Calculated properties

crystal, space group, case, functional, remark, result
TiW, Cmmm, "(010) surface, 9.0 Å film", DFT (PBEsol), -, mean distance to the closest neighbouring atom 2.657 angstrom; z_max − z_min of the slab's atomic positions 6.768 angstrom; minimum distance between any two atoms 2.600 angstrom
ordered YSc₀.₅In₀.₅N₂(11-20), R-3m, 6.8-Å-thick slab, DFT (PBE), -, mean distance to the closest neighbouring atom 2.157 angstrom; z_max − z_min of the slab's atomic positions 5.115 angstrom; minimum distance between any two atoms 2.062 angstrom
3R graphite (carbon), -, "two-dimensional (2D) nanosheet, 2-layer-thick film", rev-vdW-DF2, -, mean distance to the closest neighbouring atom 1.423 angstrom; thickness between the outermost atoms 3.336 angstrom; mean interlayer distance 3.335 angstrom
R-Nb2O5, C2/m, "(100) surface, 6.4 Å film", DFT (PBEsol), -, mean distance to the closest neighbouring atom 1.872 angstrom; z_max − z_min of the slab's atomic positions 4.576 angstrom; minimum distance between any two atoms 1.825 angstrom
ordered Si₀.₆₂₅Ge₀.₃₇₅, P-43m, -, DFT (PBEsol), doubtful: the result may have an error that comes from the set-up or the analysis, mean distance to the closest neighbouring atom 2.375 angstrom
Ti2NiSn, Ama2, "(100) surface, 6.8 Å film", DFT (PBE), -, mean distance to the closest neighbouring atom 2.595 angstrom; z_max − z_min of the slab's atomic positions 5.215 angstrom; minimum distance between any two atoms 2.473 angstrom
B2 NiAl, Pm-3m, "(110) surface, 10.1 Å film", DFT (PBEsol), -, mean distance to the closest neighbouring atom 2.441 angstrom; z_max − z_min of the slab's atomic positions 8.245 angstrom; minimum distance between any two atoms 2.393 angstrom
ReSTe, F-43m, "(001) surface, 15.0 Å film", DFT (PBEsol), -, mean distance to the closest neighbouring atom 2.462 angstrom; z_max − z_min of the slab's atomic positions 13.19 angstrom; minimum distance between any two atoms 2.268 angstrom
In₃AlGa₂P₃As₃(10-10), P31m, 12.3-Å-thick slab, DFT (PBE), -, mean distance to the closest neighbouring atom 2.462 angstrom; z_max − z_min of the slab's atomic positions 11.23 angstrom; minimum distance between any two atoms 2.347 angstrom
In4AlP4Sb, Cm, "(010) surface, 8.4 Å film", DFT (PBE), -, mean distance to the closest neighbouring atom 2.513 angstrom; z_max − z_min of the slab's atomic positions 7.480 angstrom; minimum distance between any two atoms 2.333 angstrom
W₂Mo₅, -, "(0001) thin film, approximately 13 Å thick, {111} in cubic notation, with tantalum replacing the outermost molybdenum", DFT (PBEsol), -, mean distance to the closest neighbouring atom 2.629 angstrom; thickness between the outermost atoms 11.46 angstrom; distance from a substituted site to the nearest host atom in the film 2.602 angstrom
TiSnO4, Cmmm, "(010) surface, 10.0 Å film", DFT (PBEsol), -, mean distance to the closest neighbouring atom 1.966 angstrom; z_max − z_min of the slab's atomic positions 8.997 angstrom; minimum distance between any two atoms 1.849 angstrom